Simulation summary

| compound | space group | method | mean interatomic distance between bismuth and its 15 nearest neighbouring atoms [Å] | mean interatomic distance between antimony and its 15 nearest neighbouring atoms [Å] |
|---|---|---|---|---|
| monoclinic nickel aluminum bismuth antimonide Ni₈Al₄BiSb₃ | Cm, #8 | LDA | 2.984 | 2.962 |